LAK gives TiZr2N (No. 71) (at the lattice parameters of HfZr2N) an electronic DOS in a window of about ±0.2 eV centered on the Fermi energy of 0.522 states/eV per atom and a Fermi velocity averaged over the Fermi surface of 3.496 10⁵ m/s.

GGA-PBEsol predicts that PdSn2 (No. 225) has an electronic DOS in a window of about ±0.2 eV centered on the Fermi energy of 0.388 states/eV per atom, a Fermi velocity averaged over the Fermi surface of 9.612 10⁵ m/s, a VRH shear modulus G of 22.77 GPa, a Young's modulus (Voigt–Reuss–Hill average) of 63.19 GPa, a single-crystal elastic constant C11 of 127.9 GPa and a single-crystal elastic constant C12 of 76.86 GPa.

WC gives Ca2Co3Pt (No. 166) an electronic DOS in a window of about ±0.2 eV centered on the Fermi energy of 1.050 states/eV per atom, a spin polarisation of the electronic states near the Fermi level of -58.50 % and a largest on-site spin moment of 1.531 μ_B.

optB88-vdW gives MgSc2HfN4 (No. 10) (+3% uniaxial strain parallel to [100]) an electronic DOS in a window of about ±0.2 eV centered on the Fermi energy of 0.034 states/eV per atom.

GGA-PBEsol gives Mg2WPt3 (No. 123) an electronic DOS in a window of about ±0.2 eV centered on the Fermi energy of 0.372 states/eV per atom, a VRH shear modulus G of 96.65 GPa, a Young's modulus (Voigt–Reuss–Hill average) of 245.4 GPa, a single-crystal elastic constant C11 of 370.5 GPa, a single-crystal elastic constant C12 of 61.06 GPa and a single-crystal elastic constant C13 of 120.9 GPa.

PBEsol+SOC predicts that TiAl3-type VPd3 (+1.5% shear deformation between [100] and [001]) has an electronic DOS in a window of about ±0.2 eV centered on the Fermi energy of 0.856 states/eV per atom, a largest on-site spin moment of 0.497 μ_B and a largest orbital moment magnitude on any atom of 0.005 μ_B.

MS2 predicts that NbNiAs (No. 189) (at the lattice parameters of MoNiAs) has an electronic DOS in a window of about ±0.2 eV centered on the Fermi energy of 0.515 states/eV per atom.

r2SCAN meta-GGA gives Pd2HgCu3 (P4/mmm) an electronic DOS in a window of about ±0.2 eV centered on the Fermi energy of 0.274 states/eV per atom.

HSE06 hybrid DFT predicts that MgY2Rh (P4/mmm) has an electronic DOS in a window of about ±0.2 eV centered on the Fermi energy of 0.718 states/eV per atom, a VRH shear modulus G of 25.10 GPa, a Young's modulus (Voigt–Reuss–Hill average) of 66.21 GPa, a single-crystal elastic constant C11 of 112.7 GPa, a single-crystal elastic constant C12 of 53.59 GPa and a single-crystal elastic constant C13 of 48.42 GPa.

LAK predicts that CrMn2Ni (No. 123) (+1.5% uniaxial strain parallel to [100]) has an electronic DOS in a window of about ±0.2 eV centered on the Fermi energy of 1.136 states/eV per atom, a Fermi velocity averaged over the Fermi surface of 2.027 10⁵ m/s, a spin polarisation of the electronic states near the Fermi level of 4.25 % and a largest on-site spin moment of 3.615 μ_B.

r2SCAN meta-GGA gives hcp Cu an electronic DOS in a window of about ±0.2 eV centered on the Fermi energy of 0.308 states/eV per atom, a Fermi velocity averaged over the Fermi surface of 10.48 10⁵ m/s, a VRH shear modulus G of 56.62 GPa, a Young's modulus (Voigt–Reuss–Hill average) of 152.1 GPa, a single-crystal elastic constant C12 of 137.9 GPa and a single-crystal elastic constant C13 of 100.0 GPa. Measurements on Cu (Fm-3m) find a shear modulus of 48 GPa (bulk) and a Young's modulus of 120 GPa (hard drawn).

DFT-LDA predicts that Pt2CoAl3 (No. 123) (-1.5% uniaxial strain parallel to [110]) has an electronic DOS in a window of about ±0.2 eV centered on the Fermi energy of 0.474 states/eV per atom.

r2SCAN+SOC predicts that ordered Ba0.5Ca0.5ZnSn (No. 164) has an electronic DOS in a window of about ±0.2 eV centered on the Fermi energy of 0.149 states/eV per atom.

WC gives ZrRuSe (No. 216) an electronic DOS in a window of about ±0.2 eV centered on the Fermi energy of 0.153 states/eV per atom and a Fermi velocity averaged over the Fermi surface of 2.519 10⁵ m/s.

GGA-PBEsol gives W8NbMo (No. 2) (-4.5% (001) biaxial strain, out-of-plane dimension fixed) (remark: doubtful) an electronic DOS in a window of about ±0.2 eV centered on the Fermi energy of 0.444 states/eV per atom.

mBEEF predicts that TiZrB4 (P6/mmm) has an electronic DOS in a window of about ±0.2 eV centered on the Fermi energy of 0.128 states/eV per atom.